Sc2SeS2 (space group P-3m1) by HSE06+D3 → theoretical least direct gap 2.12 eV, theoretical band gap with spin-orbit coupling 1.83 eV, density 3.87 g/cm³, energy above competing phases 155 meV/atom
Bi2Ge2Se5 (space group P-3m1) by HSE06 → theoretical least direct gap 0.85 eV